Calculated properties

rutile polymorph of TiO2, (001) film clamped to the lattice of SnO2, space group I-4, the ideal rutile cell's axes a ≤ b, single domain at 0 K and fixed strain by DFT (PBEsol) (remark: the same calculation in r2SCAN+rVV10 missed its lab check; undoped rutile TiO2 comes out much too soft) -> mean static permittivity 103, static permittivity normal to the film 155, static permittivity along a 77.4, static permittivity along b 77.4, static permittivity along c 155
product complex of the gas-phase silylation Rh(C2H4)2Cp + SiH4 → Rh(C2H4)2(SiH3) + CpH, singlet by ωB97X-D3(BJ) -> entropy at 298 K and 1 bar relative to the separated reactants -145.5 J/(mol K), total Hirshfeld charge on the first reactant's atoms 0.05 e
vacuum-separated Hf0.5Zr0.5O2 (110) slab containing 6 cation planes and constructed from the tetragonal structure (space group P42/nmc), indexed on a 3.6 × 3.6 × 5.2 Å cell, Hf and Zr in alternate planes, with 2 HCl taken up on each face per 26 Å² cell by LDA on r2SCAN+rVV10 geometries (remark: not checked against measurements) -> energy of the crystal that it was cut from relative to the bulk monoclinic (P21/c) phase 84.7 meV per cation
gas-phase reaction AlMe3(NMe3) → AlMe3 + NMe3 by ωB97M-V//PBE0-D3(BJ) (remark: this method missed its lab check) -> bond dissociation enthalpy at 298 K 116.6 kJ/mol, Gibbs energy of reaction at 298 K and 1 bar 63 kJ/mol, Gibbs energy of reaction at 500 K and 1 bar 29 kJ/mol, Gibbs energy of reaction at 700 K and 1 bar -4 kJ/mol
adsorbate-free Ru(0001) against model SiOCH (methylated a-SiO2, 2.8 Si-bound CH3 and 1.4 OH per square nanometre), initial uptake of tricarbonyl(2,3-dimethylbutadiene)ruthenium after the inhibitor aniline (100 Pa; a layer with a one-molecule gap in each cell wherever it stays), precursor at 10 Pa by transition-state theory on r2SCAN+rVV10 (no better than guessing on published processes) (remark: this method missed its lab check on sticking probabilities; first steps on ideal surfaces, not a film's selectivity; one patch of a glass that a learned potential made; the slab may have a lower form; this approach missed its lab check on selectivity; uptake on Ru(0001) may be too high; uptake on SiOCH is rough) -> log10 of the uptake rate on Ru(0001) over that on SiOCH (150 °C) 13.3
oxygen vacancy, low-density amorphous InGaZnO4, 4.75 g/cc, 168-atom sample no. 6 by r2SCAN + transition-state theory (remark: a learned potential made the glass; not checked against measurements) -> activation energy of the defect's diffusivity (charge +2, 100 to 400 °C) 1.71 eV, log10 of the diffusivity's Arrhenius prefactor in cm²/s (charge +2, 100 to 400 °C) -0.7
Ti2Rh6B (Fm-3m), r2SCAN structure by r2SCAN + Boltzmann transport with a constant relaxation time (remark: this method missed its lab check on Hall coefficients for a constant mean free path) -> ordinary weak-field Hall coefficient at 295 K (negative if electron-like) 3.10 ×10⁻¹⁰ m³/C
YB2C2 (#127), r2SCAN structure by PBEsol + Boltzmann transport with a constant mean free path (remark: not checked against measurements) -> transverse orbital magnetoresistance Δρ/ρ (averaged over three axes, with field times mean free path at 100 T nm) 0.51 %, transverse orbital magnetoresistance Δρ/ρ (averaged over three axes, with field times mean free path at 1000 T nm) 17 %, longitudinal orbital magnetoresistance Δρ/ρ (averaged over three axes, with field times mean free path at 100 T nm) 0.19 %, longitudinal orbital magnetoresistance Δρ/ρ (averaged over three axes, with field times mean free path at 1000 T nm) 7.3 %
α-quartz silica (#154), Mg_Si-P_Si associate, charge 0, spin 1/2, about C1 symmetry, nucleus: O with 1 Si at 1.58 Å and 1 Mg at 1.86 Å, 2.81 Å from the atom with the most spin by HSE06 hybrid DFT (remark: HSE06, which gave the structure, may spread the hole too far) -> net p spin on the atom (in its PAW sphere) 0.118 electrons
H-terminated Si(110) (one H per surface Si atom), etch step (*Si)SiF3 + HF(g) + NH3(g) → *SiH + NH3(g) + SiF4(g) (HF breaking the last Si-Si back bond, with NH3 as the proton's relay; once the site has reacted with 2 HF), 1.25 nm² cell by r2SCAN+rVV10 (remark: may include the relief of strain in an etched pit) -> zero-point correction to the reaction energy (from the separated reactants to the separated products) 0.02 eV
the reactant complex of the gas-phase ligand exchange MoI4 + Si2H6 → MoHI3 + SiH3SiH2I, triplet by PW6B95-D3(BJ)//ωB97X-D3(BJ) (remark: not checked against measurements) -> enthalpy at 298 K relative to the separated reactants -17.2 kJ/mol
lone Cu atom adsorbed on Ta(110) with both in-plane lattice constants expanded by 3% by transition-state theory on r2SCAN+rVV10 (remark: not checked against measurements; the program warned about an electronic state) -> rate per path of hopping in the easiest direction (25 °C) 1.8e+06 s⁻¹, rate per path of hopping in the easiest direction (100 °C) 2.6e+07 s⁻¹, rate per path of hopping in the easiest direction (250 °C) 5.4e+08 s⁻¹, rate per path of hopping in the easiest direction (400 °C) 2.9e+09 s⁻¹
amorphous HfO2 with 6.7 F per nm², etch step *HfF5 + *O + HF(g) + HF(g) → *HfF5-F + *O-H + HF(g) (HF splitting its H-F bond over HfF5 and O, with a second HF as the proton's relay), at a site where one Hf atom starts bonded to F at 1.89, F at 2.06, F at 2.09, F at 2.15, F at 2.16, O at 1.96 Å, 1.19 nm² cell by transition-state theory on r2SCAN+rVV10 (remark: not checked against measurements; one patch of a glass that a learned potential made; one site of one small amorphous model; the barrier may be largely the molecule's release from another site; the products lie above the transition state; the surface is metastable, as it has a lower form) -> log10 of the rate constant of crossing the barrier in s⁻¹ (from the adsorbed state, 25 °C) 5.1, log10 of the rate constant of crossing the barrier in s⁻¹ (from the adsorbed state, 250 °C) 8.7, log10 of the rate constant of crossing the barrier in s⁻¹ (from the adsorbed state, 600 °C) 10.7
bixbyite indium(III) oxide, O_i-O_i associate, charge 0, C1 symmetry, local vibrational mode: the highest of 2, mainly a stretch of O-O by r2SCAN meta-GGA -> share of the mode's kinetic energy (on an O 1.49 Å from the defect's O) 0.51, share of the mode's kinetic energy (on one of the defect's two O) 0.47, angle of the motion from a ⟨110⟩ direction (for one of the defect's two O) 19 degrees
the aqueous conversion of [Cu(NH2OH)2(H2O)]⁺ (T-shaped, singlet, ligand bound by 2 amine N, protonated at O on N ×2) to [Cu(NH2OH)2(H2O)2]⁺ (seesaw, singlet, ligand bound by 2 amine N, protonated at O on N ×2), balanced by liquid water; ligand, in any protonation state: hydroxylamine by ωB97M-V/SMD//B3LYP-D4 with no outer waters (remark: not checked against measurements) -> standard Gibbs energy change at 25 °C 16.8 kJ/mol
glassy GeO2, reaction Ge-O + HF → Ge-F + H-O of one molecule with one Ge-O bond, at one 1.76 Å bond picked for a low transition state, with the attacked Ge bonded to 4 O, and the leaving O to 2 Ge at an angle of 110° to the bond, with the molecule beside it, before it reacts by r2SCAN+rVV10 (remark: a learned potential made the glass; other bonds change too) -> Bader charge of the attacked Ge 2.48 e, Bader charge of the leaving O -1.26 e, Bader charge of the molecule's F -0.77 e, Bader charge of the transferred H 0.76 e
amorphous Ga-Zn oxide (Ga:Zn = 1:1), Zn atom (bonded to 4 O; 2.74 Å from the defect) at an O vacancy (charge 0; the missing O was bonded to 1 Ga and 3 Zn; nearest metals Ga at 1.6 Å, Zn at 1.8 Å, Zn at 2.5 Å, Zn at 2.7 Å and Ga at 3.6 Å) by HSE06 on r2SCAN geometries (remark: such values missed their lab check; a learned potential made the glass) -> quadrupole coupling C_Q of ⁶⁷Zn 25.5 MHz
Sn in place of one Pt atom 2.3 Å below the Pt(111) surface by RPBE on rescaled rev-vdW-DF2 geometries (remark: the same calculation in rev-vdW-DF2 missed its lab check on pure metals) -> substitution energy (Sn taken from solid α-Sn, Pt returned to solid Pt) -1.50 eV, segregation energy (from the like site 4.6 Å deep, negative if this site is favored) -0.26 eV
AlH2I(ads) → AlH2(ads) + I(ads) on the Mo(110) surface by rev-vdW-DF2 (remark: this method puts whole depositions too far uphill; a bond is so stretched that an adsorbate may be little more than its pieces) -> reaction energy (each species adsorbed separately) -0.20 eV
Ti in place of one Ir atom in the top plane of the stepped Ir(211) surface by BEEF-vdW on rescaled rev-vdW-DF2 geometries (remark: the same calculation in rev-vdW-DF2 missed its lab check on pure metals) -> substitution energy (Ti taken from solid Ti, Ir returned to solid Ir) -2.32 eV, segregation energy (from the like site 4.6 Å deep, negative if this site is favored) 0.11 eV
bare Ru(0001), C atom (in C4H12N2Ti; bonded to 3 H and N; one of 4 alike) of the adsorbed product of the step Ti(NMe2)3* → Ti(NMe2)2* + NMe2* (earlier: Ti(NMe2)4 dissociates at its bond to NMe2), coverage 0.99 per nm² by r2SCAN ΔSCF on r2SCAN+rVV10 geometries (remark: its lab check passed, but had no case like this; the product may have lower forms) -> core-level C 1s binding energy (from the Fermi level, calibrated to one measured line) 285.40 eV
amorphous mixed oxide of indium, gallium and zinc in the atomic proportions 5:1:6, O atom (bonded to 4 Zn; 3.01 Å from the defect) at interstitial H (charge -1; as a hydroxyl; nearest metals In at 2.6 Å, Zn at 2.6 Å, In at 2.7 Å, Zn at 2.7 Å and In at 2.8 Å) by HSE06 on r2SCAN geometries (remark: such values missed their lab check; a learned potential made the glass; the structure isn't a minimum in HSE06; it may ionize in a larger cell; metals trap two of the electrons, and in HSE06 such forms are almost never as stable as charge +1) -> quadrupole coupling C_Q of ¹⁷O -2.66 MHz
the reaction Si2H6* → SiH3SiH2* + H* on Si-terminated C54-TiSi2(111) precovered with 4.4 CH3CH(CH3)O per nm², 1.36 nm² cell by r2SCAN+rVV10//rev-vdW-DF2 (remark: the same calculation in rev-vdW-DF2 missed its lab check on clean surfaces' barriers; the surface itself rearranges; the layer rearranges into a lower form than its reference; an adsorbed state may be short-lived; the layer has a lower arrangement that the search missed; counts from the reactant's rearranged layer; the top may be too high, as its layer is in a higher form than the reactant's; the search may have missed a lower arrangement of the layer; the barrier may be far too high, as the top wasn't joined to the reactant; no saddle, as the path falls straight to the products; further bonds break past the saddle) -> energy of the proposed path's top above the adsorbed reactant 0.83 eV
the gas-phase dissociative electron attachment e⁻ + ZnClI → ZnCl⁻ + I by ωB97M-V//ωB97X-D3(BJ) (remark: not checked against measurements) -> thermochemical threshold energy at 0 K 1.04 eV
Ge–O scission in Ge(OH)3-OH by HF(aq), 3 further explicit waters, etchant at 1 mol/L, associative path by DLPNO-CCSD(T)/CBS//B3LYP-D4 plus ωB97M-V/SMD solvation (remark: this method missed its lab check) -> Gibbs energy of the reactant complex relative to the separated reactants (25 °C) 23.6 kJ/mol, Gibbs energy of the first transition state relative to the separated reactants (Ge-F forms and 2 H transfers, 25 °C) 52.2 kJ/mol, Gibbs energy of the first intermediate relative to the separated reactants (adduct, 25 °C) 37.2 kJ/mol, Gibbs energy of the second intermediate relative to the separated reactants (adduct, 25 °C) 21.6 kJ/mol, Gibbs energy of the third intermediate relative to the separated reactants (adduct, 25 °C) 13.8 kJ/mol, Gibbs energy of the third transition state relative to the separated reactants (Ge-O breaks, 25 °C) 21.8 kJ/mol
amorphous indium zinc oxide with an atomic In:Zn ratio of 1:3, O atom (bonded to 4 Zn at 1.91 to 2.04 Å), defect-free, quenched sample 1 by LAK on r2SCAN geometries (remark: such values missed their lab check; a learned potential made the glass; the sign means little, as η is near 1) -> quadrupole coupling C_Q of ¹⁷O -1.97 MHz
gaseous SnMe⁺, singlet, cation of: methyltin by ωB97X-D3(BJ) -> Hirshfeld charge on the Sn atom 0.99 e, Hirshfeld charge on the methyl ligand 0.01 e
gas-phase dissociative electron attachment e⁻ + GaCl2(Me-amd) → GaCl(Me-amd) + Cl⁻, Me-amd: N,N'-dimethylacetamidinato by ωB97M-V//ωB97X-D3(BJ) (remark: not checked against measurements) -> thermochemical threshold energy at 0 K 0.94 eV
Sc-substituted ZnO (P63mc, Zn-site dopant fraction 6.25%, dopant concentration 2.6×10²¹ cm⁻³), periodic array of neutral dopants, at the undoped r2SCAN lattice, no spin-orbit coupling by TASK on r2SCAN geometries (remark: not checked against measurements) -> Fermi level above the conduction band edge (undoped host with as many electrons in rigid bands) 1.711 eV, density of states at the Fermi level (undoped host with as many electrons in rigid bands) 3.2e+21 per eV per cm³
F-adsorbed monolayer MoS2 at a coverage of 5.7 F nm⁻², removal of one surface atom as MoF6(g), 1.40 nm² cell by RPBE//r2SCAN+rVV10 (remark: not checked against measurements; a rebuilt layer, which a real surface needn't reach; an upper bound; its electronic state is in doubt) -> removal energy (at the easiest site found, with any ligands taken from the surface) -1.67 eV
IrAl (Pm-3m), S trapped at a vacancy of Al, S next to 6 Ir and 2 Al, including the vacancy's formation, S taken from H2S with release of H2, removed Al referred to the pure element by r2SCAN+rVV10 on rescaled r2SCAN geometries (remark: not checked against measurements; the real crystal is probably full of vacancies, unlike this ideal one) -> solution energy (without zero-point energy) 5.05 eV, solution energy (with zero-point energy from r2SCAN) 4.96 eV
non-crystalline W65C35, melt-quenched by r2SCAN on PBEsol geometries (remark: some light atoms bonded to each other; a learned potential made the glass) -> density of states at the Fermi level 0.44 states/(eV atom)